First-principles data

rhombohedral O12TeY6 (#148), yttrium diffusion via vacancies, ion charge: 3, path: the easiest; HSE06 on a learned potential's paths; migration barrier: 2.76 eV
Bi2W2O9 (Pbcn), neutral Bi vacancy, Bi-rich; DFT-r2SCAN; unrelaxed formation energy: 9.01 eV; change of net moment: 1 μB
tetradymite Bi2STe2, tellurium self-interstitial; r2SCAN+rVV10 with HSE06 band edges (remark: further charges may be stable); transition level above valence band (+4/+1): 0.47 eV; transition level below conduction band (+4/+1): 0.31 eV; transition level above valence band (+1/0): 0.51 eV; transition level below conduction band (+1/0): 0.27 eV
cubic Y3Cu3Sb4 (yttrium copper antimonide) (#220), (100)-oriented surface, terminated by a half-occupied layer of Y2Cu2, with 2 Sb beneath, from the bulk band edges; DFT-HSE06; ionization energy: 4.09 eV